We ran r2SCAN on gadolinium vanadium ruthenium silicide (GdVRu4Si3) (space group #129) and found that its Young's modulus is 274 GPa.
When ThFe2Ge2 (space group I4/mmm) (no spin) is calculated with r2SCAN, the Young's modulus is 206 GPa.
When beryllium boride (BeB2) (space group #194) is calculated with PBE, the Young's modulus is 435 GPa.
When Os3As2P4 (space group #58) is calculated with r2SCAN, the Young's modulus is 375 GPa.
We ran r2SCAN+rVV10 on rubidium nickel oxide (RbNiO2) (space group #12) and found that its Young's modulus is 44 GPa.